Simulation summary

According to r²SCAN+rVV10, Ti grown pseudomorphically on monolayer MoS2 (1 monolayer) has an E_vac − EF of 3.97 eV, a shortest interfacial bond length to substrate S of 2.34 angstrom, a Bader charge per atom in the first layer of 0.87 e, an absolute value of the Hirshfeld-projected spin moment per atom, top layer of 1.03 μ_B and a d-band center (εd) of the topmost layer relative to EF of 0.73 eV.
According to rev-vdW-DF2, IrAl(110) slab with Al/Ir termination and a CO adsorbate layer (1.02 nm² cell) has a φ (coverage 1.0 nm⁻²) of 5.33 eV, an average Bader charge per adsorbate at a coverage of 1.0 nm⁻² of -0.19 e, a φ (coverage 3.9 nm⁻²) of 5.54 eV, an average Bader charge per adsorbate at a coverage of 3.9 nm⁻² of -0.18 e, a φ (coverage 5.9 nm⁻²) of 5.51 eV and an average Bader charge per adsorbate at a coverage of 5.9 nm⁻² of -0.18 e.
At the RPBE on rescaled r²SCAN geometries level, a self-supporting film (orientation (111), thickness 0.66 nm) of ZrN (zirconium(III) nitride) [#225] (5 atomic layers, both faces Zr-terminated) (remark: this method missed its lab check on elements' work functions) shows an electron work function of 4.06 eV.
According to rev-vdW-DF2, (10-11)-oriented, silicon-terminated hexagonal MoSi2 with an atomic molybdenum overlayer (1.07 nm² cell) (remark: the surface itself rearranges; at best metastable in rev-vdW-DF2; lies above a mixture of thinner and denser layers in rev-vdW-DF2; may be far too high, as forms that rebuild the surface were set aside) has a φ (coverage 11.2 nm⁻²) of 4.42 eV, an average Bader charge per adsorbate at a coverage of 11.2 nm⁻² of 0.08 e, a φ (coverage 13.1 nm⁻²) of 4.24 eV and an average Bader charge per adsorbate at a coverage of 13.1 nm⁻² of 0.07 e.
According to PBEsol on rescaled r²SCAN geometries, a free-standing [100] nanowire (d = 0.62 nm) of TaAs (tantalum monoarsenide) [#109] (6 atoms per repeat, as Ta3As3) (remark: this method missed its lab check on elements' work functions) has an electron work function of 4.26 eV.
According to rev-vdW-DF2, Al/Mo(110) adlayer system with atomic Al (1.12 nm² cell) (remark: lies above a mixture of thinner and denser layers in rev-vdW-DF2) has a φ (coverage 8.9 nm⁻²) of 4.43 eV and an average Bader charge per adsorbate at a coverage of 8.9 nm⁻² of 0.29 e.
According to rev-vdW-DF2, adsorbed layer of Ru atoms on Al-terminated RuAl(100) (1.07 nm² cell) (remark: lies above a mixture of thinner and denser layers in rev-vdW-DF2; the program warned about an electronic state) has a φ (coverage 11.2 nm⁻²) of 4.90 eV, an average Bader charge per adsorbate at a coverage of 11.2 nm⁻² of -0.80 e, a φ (coverage 13.0 nm⁻²) of 5.00 eV and an average Bader charge per adsorbate at a coverage of 13.0 nm⁻² of -0.66 e.
At the r²SCAN+rVV10 level, Cl adsorbed at 11.9 nm⁻² on Ru(0001) bearing a 0.25 ML (2×2) adlayer of hcp-site O (1.01 nm² cell) (remark: a rebuilt layer, which a real surface needn't reach; this method missed its lab check on level shifts) shows a φ of 6.61 eV and a work function change relative to the unmodified surface of 1.32 eV.